Mg5Ga2 (space group Ibam) by r²SCAN => net magnetic moment 0.00 μB per atom
CuCdAlTe3 (space group Cm, No. 8) by the study of doping limits (r²SCAN+rVV10, against HSE06's band edges) => n-type doping limit below the conduction-band bottom 0.81 eV, p-type doping limit above the valence-band top -0.10 eV